Computed values

Se impurity at the Σ5 (310)[001] symmetric tilt grain boundary in face-centered cubic Cu, one solute per 0.81 nm² of GB, occupying the most loosely packed Cu site / r2SCAN meta-GGA (remark: this method missed its lab check) / segregation energy from a substitutional site in bulk Cu (negative if bound): -0.66 eV